Calculated properties

revPBE predicts that Y$_{2}$AsTe$_{2}$S (P$\bar{3}$m1, No. 164) has a density of states within about 0.2 eV of the Fermi energy of 0.845 states/eV per atom. GGA-PBE predicts that Sr$_{2}$ZrPbO$_{6}$ (strontium zirconium lead oxide) (P4/mmm, No. 123) (lattice parameters set to Sr$_{2}$TiPbO$_{6}$ values) has a calculated electronic band gap of 1.05 eV.